Q: What does HSE06 give for Ir2C [#58]?
A: The mean atomic volume is 11.8 A^3/atom.